First-principles data

| formula | symmetry | system | method | remark | result |
|---|---|---|---|---|---|
| Mo-Co-Ni compound MoCoNi | P3m1 | - | vdW-DF-cx | doubtful: it includes the strain energy of another functional's geometry | formation enthalpy 0.20 eV/atom |
| HfTiIr2Co2Zn2 | P-4m2 | - | PBEsol | - | N(E) within ~0.4 eV of E_F 0.367 states/eV per atom |
| CuSnSb (copper tin antimonide) | P3m1 | neutral Sn_i defect, simulation box of 27 atoms | r2SCAN+SOC | - | N(E) within ~0.4 eV of E_F 0.425 states/eV per atom |
| Zr-Pd-Bi compound ZrPd14Bi | P4/mmm | neutral Vac_Pd defect (site 2 of 5), 32-atom host supercell, chemical potentials taken from the elemental phases | HSE06 | doubtful: it includes the strain energy of another functional's geometry | formation energy 1.16 eV |
| Y2Sc5AlN8 (yttrium scandium aluminum nitride) | C2/m | P_N defect (next to 4 Sc and 2 Y), site fraction 1/16 | HSE06 | doubtful: it includes the strain energy of another functional's geometry | substitution energy 3.32 eV |
| Sr-Rh-Zn compound Sr3Rh4Zn2 | - | thin film exposing the (001) face, ≈8-Å-thick layer with the outermost Rh substituted by Pt, indices in the ordered crystal's lattice basis | LDA (VWN) | doubtful | N(E) within ~0.2 eV of E_F 0.698 states/eV per atom |
| Ba-Pt-In compound BaPtIn5 | P4/mmm | neutral Vac_Pt defect, 28-atom host supercell, chemical potentials taken from the elemental phases | HSE06 | doubtful: it includes the strain energy of another functional's geometry | formation energy 2.81 eV |
| Sr-Au-Zn-Sn compound SrAuZn2Sn | I4mm | neutral Vac_Au defect, 25-atom host supercell, chemical potentials taken from the elemental phases | SevenNet-0 (machine-learned potential) | - | formation energy 0.82 eV |
| SrAgCu2Sb2 (strontium silver copper antimonide) | P-3m1 | (10-10)-oriented surface, 11.4 Å thick film | PBEsol | - | specific surface energy 0.86 J/m² |
| Mn4SnO8 | C2/m | neutral Mn vacancy (4-fold site), 26-atom cell | SCAN | not the ground state | total spin magnetic moment of the cell 25 μB; maximum site-projected spin moment 4.002 μB |
| K2AuAgO4 (potassium gold silver oxide) | Amm2 | neutral Vac_O defect (site 1 of 2), 32-atom host supercell, chemical potentials taken from the elemental phases | HSE06 | - | formation energy 1.59 eV |
| double perovskite Ca2AlNbO6 | - | - | MACE-MPA-0 (machine-learned potential) | without LO-TO splitting | maximum zone-center phonon frequency (no LO-TO splitting) 781 1/cm |